[PET-MAD-S 1.6+D3(BJ) (machine-learned potential)] ordered Mg₀.₅Cd₀.₂₅Hg₀.₂₅I₂ (space group Pm, #6): bulk modulus K = 13 GPa
[r2SCAN] ordered PbMo₀.₅W₀.₅O₄ (space group I4̄, #82): bulk modulus K = 76 GPa
[PBE] In4AlGa3O12 (space group R3): bulk modulus K = 160 GPa
[PET-OMat-S (machine-learned potential)] TaW5Nb2C6 (space group Pm): bulk modulus K = 308 GPa
[PET-MAD-S 1.6 (machine-learned potential)] NbMoCN (space group P6₃mc, #186): bulk modulus K = 272 GPa
[PBEsol] intermetallic FeCoPt₂ (space group Pmmm, #47): bulk modulus K = 239 GPa
[PBEsol] ordered Sc₀.₅In₀.₅N (space group Pmm2, #25): bulk modulus K = 194 GPa
[PBEsol] ordered Sn₀.₂₅Ge₀.₂₅Si₀.₅O₂ (space group Imm2, #44): bulk modulus K = 236 GPa
[LDA] ordered Cd₀.₂₅Hg₀.₇₅S₀.₅Te₀.₅ (space group Cmm2, #35): bulk modulus K = 54 GPa
[PBEsol] NbWAl6 (space group P4/mmm): bulk modulus K = 143 GPa
[PET-OMat-S+D3(BJ) (machine-learned potential)] SnPtS₂Se₂ (space group Pm, #6): bulk modulus K = 52 GPa
[MACE-MPA-0 (machine-learned potential)] Al₄GeO₈ (space group C2/m, #12): bulk modulus K = 169 GPa